crystal & symmetry & theory & magnetization M [μB per atom] \\
\hline
Sr$_4$MnRuO$_8$ & #123 & r²SCAN+U & 0.00 \\
K$_2$CdNp$_3$O$_{12}$ & #12 & DFT-r2SCAN & 0.00 \\
VPd$_5$Pt$_4$ & #12 & DFT-r2SCAN & 0.00 \\
Mn$_2$OF$_2$ & #1 & r²SCAN+U & 0.00 \\
CaCuNpSe$_3$ & #63 & DFT-r2SCAN & 0.67 \\
CaTiF$_5$ & #15 & r²SCAN+U & 0.14 \\
ScNb$_2$Pd$_9$ & #123 & DFT-r2SCAN & 0.10 \\
CeGdAs & #139 & DFT-r2SCAN & 2.27 \\
V2CrPd & P4/mmm & DFT-r2SCAN & 0.47 \\
KGdNb$_6$Cl$_{18}$ & #146 & r²SCAN+rVV10 & 0.27 \\
CrP$_2$O$_7$ & #5 & r²SCAN+U & 0.20 \\
Cl6IrRb2 & No. 225 & r²SCAN+rVV10 & 0.11 \\